Task: estimate the HSE06 hybrid DFT result for a single vacancy in diamond cubic Si (No. 227) (lowest-energy structure taken separately for each charge) (remark: it may have changed its form; a charge isn't stable at this strain).
Answer: defect level (+2/+1) above E_v with +2% biaxial strain in the (001) plane, in the energetically preferred orientation -0.074 eV

Task: estimate the HSE06 hybrid DFT result for a vacancy of Si in 3C-SiC (F-43m) (in its lowest form at each charge) (remark: the same atoms are lower as another defect; the spin is unsure; a charge isn't stable at this strain; not checked against measurements).
Answer: defect level (+1/0) above E_v with +2% biaxial strain in the (001) plane, in the energetically preferred orientation -0.082 eV

Task: estimate the HSE06 hybrid DFT result for an O interstitial defect in zinc blende GaAs (No. 216) (lowest-energy structure taken separately for each charge) (remark: it may have changed its form; a charge isn't stable at this strain).
Answer: defect level (0/-2) above E_v with +2% biaxial strain in the (001) plane, in the energetically preferred orientation 1.169 eV and thermodynamic transition level (0/-2) relative to the valence band maximum, uniaxial stress along [110] giving +1% strain, energetically preferred orientation 1.260 eV